Computed values

Calculations on Rh thermal ALD on Rh(111) with RhCl3 as the precursor and SiH4 as the co-reactant (doses: 10 Pa for 2 s then 100 Pa for 10 s, with 5 s purges) with a mean-field microkinetic model on optB88-vdW//rev-vdW-DF2 (worse than guessing on published processes) (remark: this model missed its lab check; some by-products' volatility is assumed; self-limited growth, with solid Rh2Si favoured) yield a net Rh growth per cycle (200 °C) of 11 atoms/nm².
Calculations on thermal ALD of RhSi on Si-terminated MnP-type RhSi(011) (axes b < a < c) from Rh(acac)(CO)2, then Si2H6 (doses: 10 Pa for 2 s then 100 Pa for 10 s, with 5 s purges, acac: acetylacetonate) with a mean-field microkinetic model on RPBE//rev-vdW-DF2 (worse than guessing on published processes) (remark: this model missed its lab check; growth from the precursor alone may be false; the precursor already loosens a ligand as it lands; the model has no sink for the precursor's carbon, so any that stays limits growth; no growth of RhSi, with solid SiO2 favoured; that may be false, as this functional puts deposition too far uphill; not yet steady) yield a net Rh growth per cycle (100 °C) of 0.013 atoms/nm² and a net Si growth per cycle (100 °C) of 0.033 atoms/nm².